Ge2S3Se (space group Pm), (100) in-plane biaxial strain of +1%; r2SCAN+rVV10 (remark: without LO-TO splitting); highest optical phonon frequency at Γ 372 cm⁻¹
CsAsS2 (space group Cm); DFT (PBEsol) (remark: without LO-TO splitting); highest optical phonon frequency at Γ 271 cm⁻¹